Relaxed structures from a DFT study of Ge on Nb's site at the 1/2⟨111⟩ screw dislocation in Nb (Im-3m)

They can include metastable forms and reference structures, such as a clean host or a free molecule. Learned potentials proposed many of the starting structures, and made any amorphous part.

The defect in the perfect supercell (GeNb215), relaxed in PBEsol with the first 36 atoms held:
216
Lattice="21.3781 0 -0.9448 12.0252 20.8283 0 0 0 8.5031" pbc="T T T"
Nb 8.017 9.257 0
Nb 12.025 11.571 0
Nb 24.05 13.886 0
Nb 20.042 16.2 0
Nb 10.689 9.257 0.945
Nb 6.681 11.571 0.945
Nb 18.706 13.886 0.945
Nb 22.714 16.2 0.945
Nb 9.353 6.943 1.89
Nb 9.353 11.571 1.89
Nb 21.378 13.886 1.89
Nb 21.378 18.514 1.89
Nb 8.017 9.257 2.834
Nb 12.025 11.571 2.834
Nb 24.05 13.886 2.834
Nb 20.042 16.2 2.834
Nb 10.689 9.257 3.779
Nb 6.681 11.571 3.779
Nb 18.706 13.886 3.779
Nb 22.714 16.2 3.779
Nb 9.353 6.943 4.724
Nb 9.353 11.571 4.724
Nb 21.378 13.886 4.724
Nb 21.378 18.514 4.724
Nb 8.017 9.257 5.669
Nb 12.025 11.571 5.669
Nb 24.05 13.886 5.669
Nb 20.042 16.2 5.669
Nb 10.689 9.257 6.614
Nb 6.681 11.571 6.614
Nb 18.706 13.886 6.614
Nb 22.714 16.2 6.614
Nb 9.353 6.943 7.558
Nb 9.353 11.571 7.558
Nb 21.378 13.886 7.558
Nb 21.378 18.514 7.558
Nb -0.001 -0.001 0.003
Nb 8.014 0.001 0.001
Nb 16.041 0.004 0
Nb 3.983 2.316 0.008
Nb 12.029 2.314 0.005
Ge 20.042 2.314 0
Nb 8.014 4.628 0.001
Nb 16.041 4.623 -0.002
Nb 24.043 4.625 0
Nb 12.027 6.94 0.001
Nb 20.043 6.934 0
Nb 16.036 9.255 -0.003
Nb 24.048 9.257 0.001
Nb 20.042 11.569 0
Nb 8.019 13.886 0.003
Nb 16.033 13.885 -0.002
Nb 12.026 16.204 -0.002
Nb 28.061 16.2 -0.001
Nb 16.028 18.518 -0.001
Nb 24.054 18.516 0.001
Nb 32.067 18.523 0
Nb 2.664 0.005 0.947
Nb 10.692 0.001 0.944
Nb 6.678 2.315 0.94
Nb 14.723 2.313 0.936
Nb 10.692 4.627 0.944
Nb 18.707 4.629 0.942
Nb 6.677 6.941 0.944
Nb 14.703 6.939 0.946
Nb 22.701 6.923 0.936
Nb 18.705 9.253 0.947
Nb 14.698 11.572 0.947
Nb 22.712 11.571 0.942
Nb 10.688 13.889 0.945
Nb 26.723 13.886 0.947
Nb 14.694 16.202 0.948
Nb 18.704 18.517 0.944
Nb 26.727 18.515 0.948
Nb 18.703 0 0.95
Nb 5.342 0.003 1.891
Nb 13.37 0.001 1.889
Nb 21.361 0.028 1.872
Nb 1.337 2.313 1.889
Nb 9.356 2.315 1.89
Nb 17.406 2.314 1.871
Nb 5.34 4.627 1.89
Nb 13.37 4.625 1.888
Nb 21.363 4.6 1.869
Nb 25.381 6.938 1.886
Nb 17.363 6.955 1.902
Nb 5.344 9.256 1.888
Nb 13.364 9.257 1.889
Nb 21.375 9.252 1.886
Nb 17.37 11.571 1.89
Nb 25.385 11.57 1.887
Nb 13.359 13.887 1.888
Nb 9.353 16.203 1.893
Nb 17.368 16.202 1.89
Nb 25.386 16.2 1.89
Nb 13.348 18.536 1.881
Nb 29.387 18.497 1.903
Nb 8.019 0 2.834
Nb 16.056 0.006 2.827
Nb 4.024 2.315 2.845
Nb 12.033 2.314 2.831
Nb 20.042 2.316 2.813
Nb 8.017 4.629 2.835
Nb 16.057 4.617 2.826
Nb 24.033 4.615 2.826
Nb 12.029 6.942 2.837
Nb 20.039 6.922 2.826
Nb 16.035 9.254 2.836
Nb 24.046 9.253 2.829
Nb 20.041 11.569 2.836
Nb 8.017 13.886 2.836
Nb 16.032 13.889 2.835
Nb 12.022 16.207 2.832
Nb 28.06 16.201 2.839
Nb 16.028 18.52 2.832
Nb 24.054 18.515 2.836
Nb 32.064 18.534 2.826
Nb 2.655 0.014 3.772
Nb 10.691 0.001 3.777
Nb 18.716 0.014 3.794
Nb 6.68 2.314 3.78
Nb 14.701 2.312 3.78
Nb 22.696 2.315 3.791
Nb 10.691 4.628 3.777
Nb 18.715 4.613 3.792
Nb 6.678 6.941 3.78
Nb 14.701 6.936 3.784
Nb 22.713 6.943 3.774
Nb 18.709 9.252 3.782
Nb 14.697 11.574 3.781
Nb 22.714 11.57 3.776
Nb 10.688 13.888 3.779
Nb 26.722 13.883 3.78
Nb 14.695 16.207 3.775
Nb 18.704 18.517 3.781
Nb 26.725 18.518 3.786
Nb 5.338 0.001 4.729
Nb 13.37 -0.001 4.721
Nb 21.369 0.016 4.711
Nb 9.353 2.314 4.724
Nb 17.388 2.313 4.712
Nb 5.336 4.63 4.727
Nb 13.368 4.628 4.719
Nb 21.368 4.614 4.709
Nb 17.372 6.941 4.725
Nb 5.344 9.257 4.721
Nb 13.362 9.256 4.725
Nb 21.373 9.254 4.718
Nb 17.37 11.569 4.728
Nb 25.387 11.574 4.723
Nb 13.361 13.888 4.721
Nb 9.358 16.203 4.729
Nb 17.369 16.201 4.723
Nb 25.387 16.201 4.727
Nb 13.359 18.517 4.724
Nb 29.396 18.514 4.729
Nb 8.015 0.001 5.671
Nb 16.051 0.013 5.678
Nb 4.005 2.318 5.668
Nb 12.026 2.315 5.668
Nb 20.042 2.313 5.69
Nb 8.014 4.628 5.671
Nb 16.052 4.615 5.676
Nb 24.028 4.623 5.677
Nb 4.006 6.939 5.662
Nb 12.027 6.94 5.668
Nb 20.046 6.923 5.677
Nb 16.036 9.25 5.673
Nb 24.049 9.255 5.664
Nb 20.043 11.569 5.669
Nb 8.017 13.886 5.672
Nb 16.034 13.883 5.668
Nb 12.022 16.205 5.666
Nb 28.063 16.204 5.675
Nb 16.03 18.521 5.665
Nb 24.053 18.516 5.668
Nb 32.07 18.535 5.678
Nb 2.649 0.012 6.622
Nb 10.689 0 6.613
Nb 18.722 0.029 6.635
Nb 6.673 2.315 6.617
Nb 14.682 2.314 6.603
Nb 22.678 2.314 6.632
Nb 10.687 4.629 6.614
Nb 18.723 4.6 6.631
Nb 6.676 6.942 6.612
Nb 14.703 6.937 6.616
Nb 22.722 6.96 6.6
Nb 18.709 9.25 6.616
Nb 14.699 11.567 6.613
Nb 22.714 11.571 6.612
Nb 10.69 13.887 6.613
Nb 26.724 13.887 6.616
Nb 14.696 16.203 6.612
Nb 18.702 18.515 6.612
Nb 26.729 18.519 6.617
Nb 13.368 18.502 7.546
Nb 5.336 0.004 7.56
Nb 13.365 0.002 7.558
Nb 9.35 2.314 7.558
Nb 17.369 2.316 7.559
Nb 5.336 4.628 7.559
Nb 13.364 4.626 7.557
Nb 21.381 4.628 7.554
Nb 17.383 6.92 7.568
Nb 25.383 6.942 7.556
Nb 5.345 9.257 7.558
Nb 13.363 9.255 7.558
Nb 21.378 9.254 7.556
Nb 17.372 11.57 7.56
Nb 25.386 11.571 7.557
Nb 13.361 13.886 7.558
Nb 9.356 16.205 7.562
Nb 17.367 16.201 7.559
Nb 25.387 16.201 7.56
Nb 29.408 18.535 7.568
